Computed values

C substituting for one Rh atom at a depth of 3.7 Å in Rh(100), off-site relaxation of C | BEEF-vdW on rescaled rev-vdW-DF2 geometries (remark: the same calculation in rev-vdW-DF2 missed its lab check on pure metals) | C-on-Rh formation energy E_form (chemical potentials: gas-phase CH4 − 2 H2 for C, elemental solid for Rh) 3.56 eV